cubic antiperovskite Ca3PN (110)/orthorhombic LaYO3 (100) stack by r2SCAN+rVV10 => W_sep 0.97 J m-2, minimum distance across the interface d_min 2.22 Å, potential step due to the interface dipole -0.78 eV
fluorite-type BaF2 (111)/Ru (0001) interface by r2SCAN+rVV10 => equilibrium interfacial distance d_0 2.32 Å
cubic AlP (110)/tetragonal PbTiO3 (100) stack by r2SCAN+rVV10 => W_sep 1.25 J m-2, minimum distance across the interface d_min 1.80 Å, potential step due to the interface dipole 1.38 eV
crystalline HfTiC2 gate electrode on a-HfO2, with 2 interfacial O atoms per nm² by r²SCAN (remark: a learned potential made the glass) => vacuum work function of the separated metal slab 4.656 eV, work of separation with slabs frozen at the interface geometry 3.748 J m-2
Sr on BAs (110) by r2SCAN with HSE06 band edges (remark: this method failed a lab check: a barrier's change between two contacts on one III–V crystal; this method failed a lab check: a barrier's change between two nitrides or other such compounds on Si or Ge) => E_c − E_F at the interface 1.40 eV, E_F − E_v at the interface 0.36 eV
Ti2Ga3 on diamond (110) by r2SCAN with HSE06 band edges (remark: this method failed its lab check) => E_c − E_F at the interface 4.36 eV, E_F − E_v at the interface 0.94 eV
Ga0.6875Al0.3125N/In0.0625Al0.6875Ga0.25N interface on a (0001) Al0.75Ga0.25N substrate by HSE06 + spin-orbit coupling (remark: this method failed a lab check: barrier for holes) => VBO (Ga0.6875Al0.3125N − In0.0625Al0.6875Ga0.25N) 0.126 eV
3C-SiC with an a-Dy2Si2O7 overlayer by r2SCAN with hybrid band edges (remark: a learned potential made the glass; this method failed its lab check; 4f levels left out) => conduction-edge offset (Dy2Si2O7 relative to 3C-SiC) 3.267 eV, valence-edge offset (hole barrier) 1.771 eV
F-43m ZnTe(110) on F-43m CdS(110) by r2SCAN+rVV10 => W_sep 1.06 J m-2, closest atomic contact across the interface 2.32 Å, interface dipole barrier -0.07 eV
monoclinic TaTe2 (20-1)/cubic BP (111)B stack by r2SCAN+rVV10 => minimum distance across the interface d_min 3.26 Å, potential step due to the interface dipole -0.92 eV
GaP0.375As0.625/Ge interface on a (110) Ge substrate by HSE06 + spin-orbit coupling (remark: this method failed a lab check: barrier for electrons) => CBO (Ge − GaP0.375As0.625) -0.139 eV
InGaAs2 with an a-Hf0.7Tm0.3O1.85 overlayer by r²SCAN (remark: a learned potential made the glass; this method failed its lab check) => mass density of the insulator 9.140 g/cm3, insulator's high-frequency relative permittivity ε_∞ 4.100
cubic Mg2Ge (111) on top of wurtz-stannite Cu2HgSiSe4 (010) by r2SCAN+rVV10 with HSE06 band edges => VBO (Mg2Ge − Cu2HgSiSe4) 1.26 eV, CBO (Mg2Ge − Cu2HgSiSe4) 0.65 eV
SrTi0.5Sn0.5O3/SrSnO3 interface on a (001) PrScO3 substrate by a dielectric-dependent hybrid + spin-orbit coupling (remark: this method failed a lab check: barrier for electrons) => CBO (SrSnO3 − SrTi0.5Sn0.5O3) -1.105 eV
largely disordered CuTi gate electrode on a-HfO2 by r2SCAN with HSE06 band edges (remark: a learned potential made the glass; doubtful) => E_F − E_v at the interface 4.205 eV
KSb0.5Ta0.5O3/YIn0.25Ga0.75O3 interface on a (001) SrTiO3 substrate by a dielectric-dependent hybrid + spin-orbit coupling (remark: this method failed a lab check: barrier for electrons) => CBO (YIn0.25Ga0.75O3 − KSb0.5Ta0.5O3) 0.571 eV
bixbyite-type Y2O3 (110)/Mo (110) interface by r2SCAN+rVV10 with HSE06 band edges => E_c − E_F at the interface 2.00 eV
rhombohedral Ba2NF (0001)/orthorhombic GeSe (100) stack by r2SCAN+rVV10 => W_sep 0.45 J m-2, minimum distance across the interface d_min 2.24 Å, potential step due to the interface dipole -0.83 eV
Pm-3n Mo3Ge(100) on Fd-3m LiGa(100) by r2SCAN+rVV10 => W_sep 2.94 J m-2, minimum distance across the interface d_min 2.48 Å, work function difference (Mo3Ge minus LiGa) 0.29 eV
ZrAs on AlGaN2 (10-10) by r2SCAN with HSE06 band edges (remark: this method failed its lab check) => E_c − E_F at the interface 0.77 eV, E_F − E_v at the interface 3.41 eV
SiGe with an a-Ga0.7Zr0.3O1.65 overlayer by r²SCAN (remark: a learned potential made the glass; this method failed its lab check) => mass density of the insulator 5.036 g/cm3, insulator's high-frequency relative permittivity ε_∞ 3.700
cubic LiZn (111) on an orthorhombic Sn2S3 (001) substrate by r2SCAN+rVV10 with HSE06 band edges (remark: this method failed a lab check: a barrier's change between two metals on one substrate) => E_c − E_F at the interface 0.44 eV, E_F − E_v at the interface 0.78 eV
AlP/Ga0.3125Al0.6875As interface on a (001) GaAs substrate by HSE06 + spin-orbit coupling => CBO (Ga0.3125Al0.6875As − AlP) 0.605 eV, VBO (AlP − Ga0.3125Al0.6875As) -0.537 eV, calculated band gap of AlP 1.886 eV, calculated band gap of Ga0.3125Al0.6875As 1.954 eV
F-43m GaSb(110) on R32 Ga7Te10(01-12) by r2SCAN+rVV10 => W_sep 0.55 J m-2, minimum distance across the interface d_min 2.46 Å, potential step due to the interface dipole -0.56 eV